Calculated properties

crystal; symmetry; case; functional; electron affinity [eV]
ordered AlP0.5As0.5; P3m1; (11-20) slab, 9.9-Å-thick slab; DFT-PBE; 3.89